DFT results

Within hybrid DFT (HSE06), P substituting for Se (site 4 of 4) in MnZn5Se6 (space group Pmm2) (1 in 12) is found to have a calculated widest DOS gap near the Fermi level E_F of 0.977 eV, a calculated energy gap between occupied and unoccupied states of 0.000 eV, a net spin magnetisation per cell of 9 μB and a maximum local spin moment of 4.322 μB.